First-principles data

Al2Sc2InYN6 [Cm]
functional: optB88-vdW
remark: doubtful: it includes the strain energy of another functional's geometry
excess enthalpy over a mechanical mixture of C2/m YScAlN3 and C2/m InScAlN3: -1.836 meV atom⁻¹